Calculated properties

1. Cu-Au-In compound Cu2Au6In in C2/m: r2SCAN reflectivity (450 nm) 52 %, reflectivity (550 nm) 61 %, reflectivity (633 nm) 79 %, reflectivity (650 nm) 83 %
2. Zr-Pd-Ag compound ZrPd2Ag in Pmmn: r2SCAN reflectivity (450 nm) 53 %, reflectivity (550 nm) 50 %, reflectivity (633 nm) 48 %, reflectivity (650 nm) 48 %
3. Sb8S3 in R-3m: r2SCAN+rVV10 reflectivity (450 nm) 60 %, reflectivity (550 nm) 60 %, reflectivity (633 nm) 57 %, reflectivity (650 nm) 57 %
4. Cs4K3BaCl8 in R-3m: r2SCAN+rVV10 reflectivity (450 nm) 4 %, reflectivity (550 nm) 3 %, reflectivity (633 nm) 2 %, reflectivity (650 nm) 2 %
5. Y-Ir-Cu-Al compound Y2Ir3CuAl4 in P-4m2: r2SCAN reflectivity (450 nm) 53 %, reflectivity (550 nm) 52 %, reflectivity (633 nm) 59 %, reflectivity (650 nm) 60 %
6. Y-Ni-Al compound Y2Ni7Al12 in P-6: r2SCAN reflectivity (450 nm) 48 %, reflectivity (550 nm) 50 %, reflectivity (633 nm) 51 %, reflectivity (650 nm) 52 %
7. Mg4Rh2GaSi in P-6m2: r2SCAN reflectivity (450 nm) 56 %, reflectivity (550 nm) 56 %, reflectivity (633 nm) 57 %, reflectivity (650 nm) 56 %
8. Ti3WC4 in R-3m: r2SCAN reflectivity (450 nm) 45 %, reflectivity (550 nm) 40 %, reflectivity (633 nm) 40 %, reflectivity (650 nm) 41 %
9. Y2RuGe (yttrium ruthenium germanide) in Amm2: r2SCAN reflectivity (450 nm) 52 %, reflectivity (550 nm) 55 %, reflectivity (633 nm) 60 %, reflectivity (650 nm) 60 %
10. Li-Mg-In compound LiMg2In3 in Cmmm: r2SCAN reflectivity (450 nm) 75 %, reflectivity (550 nm) 70 %, reflectivity (633 nm) 66 %, reflectivity (650 nm) 66 %
11. Mg8Zn2In in C2/m: r2SCAN reflectivity (450 nm) 84 %, reflectivity (550 nm) 83 %, reflectivity (633 nm) 83 %, reflectivity (650 nm) 83 %
12. Ruddlesden-Popper Ba2RuO4: r2SCAN reflectivity (450 nm) 19 %, reflectivity (550 nm) 20 %, reflectivity (633 nm) 16 %, reflectivity (650 nm) 16 %
13. Eu-Ag compound EuAg in Pnma: r2SCAN reflectivity (450 nm) 52 %, reflectivity (550 nm) 57 %, reflectivity (633 nm) 62 %, reflectivity (650 nm) 62 %
14. Sc2HfNb3N6 (scandium hafnium niobium nitride) in C2/m: r2SCAN reflectivity (450 nm) 59 %, reflectivity (550 nm) 70 %, reflectivity (633 nm) 70 %, reflectivity (650 nm) 70 %
15. Sc-Mg-Ni-Rh compound ScMgNiRh in P4mm: r2SCAN reflectivity (450 nm) 38 %, reflectivity (550 nm) 50 %, reflectivity (633 nm) 62 %, reflectivity (650 nm) 63 %
16. Mg-Ni-In compound Mg8NiIn5 in I-4: r2SCAN reflectivity (450 nm) 82 %, reflectivity (550 nm) 81 %, reflectivity (633 nm) 81 %, reflectivity (650 nm) 81 %
17. Ca-Mg-Ga compound CaMg2Ga2 in C2/m: r2SCAN reflectivity (450 nm) 62 %, reflectivity (550 nm) 60 %, reflectivity (633 nm) 57 %, reflectivity (650 nm) 55 %
18. CaRh4Si3 in P4/mmm: r2SCAN reflectivity (450 nm) 47 %, reflectivity (550 nm) 56 %, reflectivity (633 nm) 54 %, reflectivity (650 nm) 53 %
19. Hf-Nb-Cu compound HfNbCu in P4/nmm: r2SCAN reflectivity (450 nm) 53 %, reflectivity (550 nm) 54 %, reflectivity (633 nm) 54 %, reflectivity (650 nm) 54 %
20. SrCoGe2 (strontium cobalt germanide) in R-3m: r2SCAN reflectivity (450 nm) 33 %, reflectivity (550 nm) 40 %, reflectivity (633 nm) 46 %, reflectivity (650 nm) 47 %
21. Pd3GaAs in Pmc21: r2SCAN reflectivity (450 nm) 54 %, reflectivity (550 nm) 55 %, reflectivity (633 nm) 57 %, reflectivity (650 nm) 58 %
22. Ba-Zn compound BaZn in Pm-3m: r2SCAN reflectivity (450 nm) 68 %, reflectivity (550 nm) 60 %, reflectivity (633 nm) 52 %, reflectivity (650 nm) 50 %
23. Zr3Al3N (zirconium aluminum nitride) in Fd-3m: r2SCAN reflectivity (450 nm) 46 %, reflectivity (550 nm) 46 %, reflectivity (633 nm) 45 %, reflectivity (650 nm) 45 %
24. CaLaGe2 in Amm2: r2SCAN reflectivity (450 nm) 42 %, reflectivity (550 nm) 43 %, reflectivity (633 nm) 41 %, reflectivity (650 nm) 40 %
25. Fe3Sn in Pmmn: r2SCAN reflectivity (450 nm) 49 %, reflectivity (550 nm) 50 %, reflectivity (633 nm) 54 %, reflectivity (650 nm) 55 %
26. Ca-Sc-In compound Ca5ScIn6 in Immm: r2SCAN reflectivity (450 nm) 60 %, reflectivity (550 nm) 61 %, reflectivity (633 nm) 61 %, reflectivity (650 nm) 62 %
27. BaRh2P2 in C2/c: r2SCAN reflectivity (450 nm) 41 %, reflectivity (550 nm) 45 %, reflectivity (633 nm) 48 %, reflectivity (650 nm) 49 %
28. RuZn7 in Fm-3m: r2SCAN reflectivity (450 nm) 59 %, reflectivity (550 nm) 64 %, reflectivity (633 nm) 55 %, reflectivity (650 nm) 53 %
29. SnTa3S8 in P63mc: r2SCAN reflectivity (450 nm) 39 %, reflectivity (550 nm) 30 %, reflectivity (633 nm) 32 %, reflectivity (650 nm) 32 %
30. YNi2B2 (yttrium nickel boride) in C2/c: r2SCAN reflectivity (450 nm) 44 %, reflectivity (550 nm) 52 %, reflectivity (633 nm) 51 %, reflectivity (650 nm) 52 %
31. Sc2PdGa8 in P4/mmm: r2SCAN reflectivity (450 nm) 64 %, reflectivity (550 nm) 65 %, reflectivity (633 nm) 63 %, reflectivity (650 nm) 62 %
32. Cr3Se4 in P-3m1: r2SCAN+rVV10 reflectivity (450 nm) 32 %, reflectivity (550 nm) 28 %, reflectivity (633 nm) 29 %, reflectivity (650 nm) 31 %